{"formula": "(111)-oriented rock-salt SrO/BaO superlattice", "case": "alternating slabs of 1 and 1 cation planes, no applied stress, R-3m, pseudocubic basis (a ≤ b ≤ c)", "xc": "DFT (PBEsol)", "remark": "the same calculation in PBEsol on the r2SCAN+rVV10 structure missed its lab check", "ion-clamped dielectric constant in the a direction": 4.12, "ion-clamped dielectric constant along b": 4.12, "high-frequency dielectric constant along c": 4.12}
{"formula": "TiO2 anatase", "case": "pseudomorphic (112) layer, biaxial strain ε∥ = +2%, C2/c, indexed on the ideal anatase cell with b ≥ a", "xc": "DFT (PBEsol)", "remark": "the same calculation in PBEsol on the r2SCAN+rVV10 structure missed its lab check", "ion-clamped dielectric constant in the a direction": 6.87, "ion-clamped dielectric constant along b": 6.87, "high-frequency dielectric constant along c": 6.34}
{"formula": "layered Ruddlesden-Popper perovskite Ca3Zr2O7", "case": "(001) film at -2% biaxial strain, space group Cmc21, the ideal Ruddlesden-Popper cell's axes a ≤ b", "xc": "PBEsol on r2SCAN+rVV10 geometries", "remark": "this method missed its lab check", "ion-clamped dielectric constant in the a direction": 4.41, "ion-clamped dielectric constant along b": 4.41, "high-frequency dielectric constant along c": 4.32}
{"formula": "Sr-doped rutile TiO2 with 1 Sr replacing Ti and 2 interstitial H per 16 formula units", "case": "lowest-energy arrangement identified, zero stress, space group P1, ideal rutile cell setting with a ≤ b", "xc": "PBEsol on r2SCAN+rVV10 geometries", "remark": "this method missed its lab check; the rutile cell can't hold a distortion that may lower it", "ion-clamped dielectric constant in the a direction": 6.63, "ion-clamped dielectric constant along b": 6.63, "high-frequency dielectric constant along c": 7.63}
{"formula": "perovskite SrTiO3 with 1 Nb for Ti and 1 N for O in 8 formula units", "case": "lowest arrangement found, stress-free, space group P1, pseudocubic axes a ≤ b ≤ c", "xc": "DFT (LDA)", "remark": "the same calculation in PBEsol on the r2SCAN+rVV10 structure missed its lab check", "ion-clamped dielectric constant in the a direction": 6.27, "ion-clamped dielectric constant along b": 6.28, "high-frequency dielectric constant along c": 6.57}
{"formula": "a (001) superlattice of rock-salt SrO and BaO", "case": "3 and 1 cation planes in turn, stress-free, space group P4/mmm, pseudocubic axes a ≤ b", "xc": "DFT (PBEsol)", "remark": "the same calculation in PBEsol on the r2SCAN+rVV10 structure missed its lab check", "ion-clamped dielectric constant in the a direction": 3.99, "ion-clamped dielectric constant along b": 3.99, "high-frequency dielectric constant along c": 3.97}
{"formula": "rutile cell of 8 TiO2 formula units with substitution of 1 Sr for Ti and 2 F for O", "case": "Imm2 symmetry, lowest in energy of the configurations tested, relaxed at zero stress, axes as in ideal rutile (a ≤ b)", "xc": "DFT (PBEsol)", "remark": "the same calculation in PBEsol on the r2SCAN+rVV10 structure missed its lab check", "ion-clamped dielectric constant in the a direction": 5.32, "ion-clamped dielectric constant along b": 5.32, "high-frequency dielectric constant along c": 5.63}
{"formula": "SrSnO3 (perovskite)", "case": "coherently strained (001) film, biaxial ε∥ = -1%, P21/m symmetry, referred to pseudocubic axes with b ≥ a", "xc": "DFT (LDA)", "remark": "the same calculation in PBEsol on the r2SCAN+rVV10 structure missed its lab check", "ion-clamped dielectric constant in the a direction": 4.32, "ion-clamped dielectric constant along b": 4.31, "high-frequency dielectric constant along c": 4.36}
{"formula": "Hf-substituted rutile TiO2 (1 Hf_Ti per 8-f.u. cell)", "case": "(001) film, 0% biaxial strain, space group C2/m, ideal rutile axes with a ≤ b", "xc": "DFT (LDA)", "remark": "the same calculation in PBEsol on the r2SCAN+rVV10 structure missed its lab check", "ion-clamped dielectric constant in the a direction": 6.90, "ion-clamped dielectric constant along b": 6.90, "high-frequency dielectric constant along c": 8.19}
{"formula": "rutile-phase TiO2 containing 2 Al in place of Ti and 1 vacant O site per 16 formula units", "case": "lowest arrangement found, (001) film clamped to the lattice of RuO2, space group Fmm2, the ideal rutile cell's axes a ≤ b", "xc": "DFT (LDA)", "remark": "the same calculation in PBEsol on the r2SCAN+rVV10 structure missed its lab check; the rutile cell can't hold a distortion that may lower it", "ion-clamped dielectric constant in the a direction": 6.45, "ion-clamped dielectric constant along b": 6.45, "high-frequency dielectric constant along c": 7.69}
{"formula": "Be-alloyed rock-salt MgO containing 6 Be in place of Mg per 16 formula units", "case": "lowest-energy configuration found, zero stress, space group P1, pseudocubic axes with a ≤ b ≤ c", "xc": "DFT (LDA)", "remark": "the same calculation in PBEsol on the r2SCAN+rVV10 structure missed its lab check; the rock-salt cell is probably only metastable; the rock-salt cell is far from its ideal form", "ion-clamped dielectric constant in the a direction": 3.03, "ion-clamped dielectric constant along b": 3.01, "high-frequency dielectric constant along c": 3.07}
{"formula": "(110)-oriented TiO2/SnO2 superlattice in the rutile structure", "case": "1/1 cation-plane stacking, zero stress, Pm symmetry, ideal rutile axes a ≤ b", "xc": "PBEsol on r2SCAN+rVV10 geometries", "remark": "this method missed its lab check", "ion-clamped dielectric constant in the a direction": 5.20, "ion-clamped dielectric constant along b": 5.20, "high-frequency dielectric constant along c": 6.29}